DFT (r2SCAN) predicts that orthorhombic niobium beryllium nitride (Nb2BeN) in Cmcm has a formation energy of -0.7 eV/atom.
DFT (PBEsol) predicts that tetragonal LaSbS in I4/mmm has a formation energy of -1.6 eV/atom.
DFT (r2SCAN) gives cubic intermetallic CaYCd2 in Fm-3m a shear modulus of 26.2 GPa and a Young's modulus of 66.7 GPa.
r2SCAN+rVV10 predicts that monoclinic niobium chloride (NbCl4) in C2/m has a density of 3.21 g/cm³, an energy above competing phases of -16 meV/atom and a cohesive energy of 4.02 eV/atom. As measured, it has a density of 3.2 g/cm³ (monoclinic, 298 K).